DFT results

organosilicate glass (SiCOH) with 25% of the bridging O atoms replaced by CH2 (Si32C16O48H32 supercell), reaction Si-O + H2S → Si-SH + H-O of one molecule with one Si-O bond, scission of a representative 1.62 Å bond, with 4 O around the attacked silicon and 2 Si subtending 136° at the leaving oxygen / PBE0-D3(BJ) on r²SCAN+rVV10 geometries (remark: barely checked against measurements; the glass is a bond-switching model; probably about 0.2 eV too low, to judge by coupled cluster on molecules; leaves out any barrier to the bond's final parting) / saddle-point energy (isolated molecule + pristine glass taken as zero) 2.18 eV / E_a (from the molecule's lowest state next to the bond) 1.86 eV
atomic N adsorbed on α-quartz SiO2(10-10) with 7.6 vicinal silanols per nm², adsorbate surface density 0.76 × 10¹⁸ m⁻² / RPBE-D3//r²SCAN+rVV10 (remark: the same calculation in r2SCAN+rVV10 missed its lab check; at best metastable, as a reacted form is lower in r2SCAN+rVV10; a bond of the surface opens) / binding energy to the surface (negative if bound) -0.39 eV / adsorption energy with respect to 1/2 N2(g) 4.67 eV
Mg-decorated Σ17 [001](530) symmetric tilt GB of bcc-Mo, substituted for Mo, areal solute concentration 3.46 atoms/nm² / LAK + Landauer transport (remark: the same calculation in r2SCAN missed its lab check on pure metals' clean boundaries; may not be converged) / solute-induced increase in specific grain boundary resistance 0.213 fΩ m² / AR 1.15 fΩ m² / electron reflection coefficient R (mean) 57.1 % / Landauer G/A 0.4963 ×10¹⁵ S/m²
cluster of 2 Ag atoms on W(110) precovered with 0.5 ML of O at threefold sites in a (2×1) pattern, most stable cluster geometry obtained, surface reaction not included / RPBE (remark: the same calculation in r2SCAN+rVV10 missed its lab check) / binding energy per atom relative to isolated adatoms (positive = bound) 0.07 eV / detachment energy of one atom to an isolated adatom 0.13 eV / excess energy per atom relative to the bulk metal 0.33 eV / per-atom atomization energy of the supported cluster, to free atoms and the bare surface 1.68 eV
tetragonal (P42/nmc) ZrO2 with In on 6.25% of the cation sites and compensating vacancies on 1.56% of the O sites, clamped to the polar phase's (111) plane at 0% biaxial strain, in its own lowest orientation, one quasi-random Zr30In2O63 cell / GGA-PBEsol (remark: the same calculation in r2SCAN+rVV10 missed its lab check) / relative energy with respect to the ferroelectric Pca2_1 film 14.2 meV per formula unit
monoclinic zirconium oxide (No. 14), N–F defect pair (N_O–F_O), charge +1, spin 1/2, on the O site with 3 Zr at a mean 2.09 Å and the O site with 3 Zr at a mean 2.09 Å, about C1 symmetry, nucleus: O with 3 Zr at 2.05 to 2.19 Å, 2.8 Å from the atom with the most spin / r²SCAN on HSE06 geometries (remark: this charge is never the stable one; in a test radical the isotropic part was over 25% off the all-electron value) / isotropic hyperfine parameter a for ¹⁷O -11.6 MHz / uniaxial hyperfine constant b of the oxygen-17 nucleus (A∥ = a + 2b) -5.93 MHz
hexagonal lanthanum(III) oxide (No. 164), Hf–Al defect pair (Hf_La–Al_La), charge -1, atom: Hf with 5 O at 2.04 to 2.34 Å and 1 Al at 3.14 Å, part of the defect / PBEsol ΔSCF on r²SCAN geometries (remark: such values missed their lab check, which had only other elements; the frozen core may make Hf's shifts 10 to 20% too large) / Hf 4f binding energy minus that of hafnium substituting for lanthanum in charge state +1 -1.08 eV
wurtzite aluminium nitride (No. 186), Al-site W, charge 0, spin 3/2, about Cs symmetry, nucleus: W with 4 N at 2.00 to 2.18 Å, part of the defect and with the most spin / HSE (remark: transition-metal guests' couplings missed their lab check; the ground state is unsure; the orbital term is left out, and may be large; the isotropic part lacks core polarization; in a test radical the isotropic part was over 25% off the all-electron value) / anisotropic ¹⁸³W hyperfine coupling constant b (A∥ = a + 2b) 18.1 MHz
Ge(111) with one H bonded to every outermost Ge atom, etch step (*Ge)3Ge(NH2) + HCl(g) → (*Ge)2GeCl(NH2) + *GeH (HCl breaking the Ge-Ge back bond), surface unit cell of 1.25 nm² / r²SCAN+rVV10 / Ge-Cl separation at the saddle point (bond formed in the reaction) 3.12 Å / Ge-H separation at the saddle point (bond formed in the reaction) 1.75 Å / Cl-H separation at the saddle point (bond broken in the reaction) 2.00 Å / Ge···Ge separation in the transition state, a bond that is broken 2.93 Å / lower bound on the imaginary frequency of the transition state 405 cm^-1
slab model of the orthorhombic Pca21 Hf0.5Zr0.5O2 (100) surface (free-standing, 6 cation layers), polar axis c, Hf and Zr in alternating planes, 1×2 cell, bare, doped with 2 Nd for Hf and 1 O vacancy per 51 Å² cell, dopants in the second cation layer at the face with the lower vacuum level before doping / one-shot HSE06 on r²SCAN+rVV10 orbitals and geometries (remark: the same calculation in r2SCAN+rVV10 missed its lab check; the doped film is only metastable; the doped film is only metastable with the dopants in the middle) / neodymium segregation energy relative to the mid-slab position, negative values favorable -0.063 eV per Nd
reaction Co(EtCp)2* + O* → Co(EtCp)* + cyclo[C(CH2CH3)(O)CHCHCHCH]* on Co(0001) / rev-vdW-DF2 (remark: this method missed its lab check; the program warned about an electronic state; the path may rise further; only an estimate, as no saddle converged) / energy barrier measured from the isolated adsorbed reactants 1.70 eV
amorphous Si3N4 with 4.3 NH2/nm² and 4.3 NH/nm², band of the antisymmetric N-H stretch of weakly hydrogen-bonded NH2 bonded to Si (mixed with the symmetric N-H stretch of hydrogen-bonded NH2 bonded to Si; one mode per cell) at the reacting site before the step N-H* + SiMe3(NMe2) → N-SiMe3* + HNMe2, 1.2 nm² supercell / GGA-PBEsol (remark: one small patch, and a learned potential made the glass) / average length of the stretching bonds 1.029 Å
(111)-oriented CoSi2 with a bare surface ending in the atomic planes Si, Co, Si, F atom (bonded to Si of the surface) of reacted hexafluorobutadiene (split into C4F5 (on Co and Si) and F (on Si)), adsorbed at a surface density of 0.91 × 10¹⁴ per cm² / PBEsol ΔSCF on r²SCAN+rVV10 geometries (remark: not checked against measurements; other products may be lower) / ΔE_B(F 1s) + Φ(adsorbate-free surface), relative to gaseous C4F6 F bonded to C at 1.35 Å -3.93 eV
monoclinic hafnium dioxide (No. 14), Lu–Lu defect pair (Lu_Hf–Lu_Hf), total spin moment of 1 μB in the -1 charge state and 0 μB in the -2 charge state, with a metastable structure in the -2 charge state / DD-r²SCAN (remark: one charge is never the lowest (negative U); the pair isn't bound at some charges; the host also self-traps holes; such values missed their lab check) / vertical valence-band-to-defect transition energy, initial charge -1 2.78 eV
initially bare α-Al2O3(0001) with 2.9 × 10¹⁴ O atoms/cm² each replaced by 2 Cl, removal of one surface atom as AlCl3(g), surface unit cell of 1.37 nm² / RPBE//r²SCAN+rVV10 (remark: not checked against measurements; a rebuilt layer, which a real surface needn't reach; an upper bound) / removal energy of the most easily removed site found, with surface species providing any ligands 3.56 eV
rutile titania (No. 136), Ti-site Rh, magnetic moment 2 μB in charge state +1 and 1 μB in charge state 0, metastable configuration in charge states +1 and 0 / r²SCAN (remark: depends on the cell's size) / mass-weighted structural difference ΔQ = (Σ m_i ΔR_i²)^½ between charge states +1 and 0 1.28 amu^½ Å / largest single-atom relaxation between charge states +1 and 0 0.07 Å